Simulation summary

monoclinic Ti₅VC₅ in #12
functional: linear response in r2SCAN
electron-phonon coupling λ: 0.37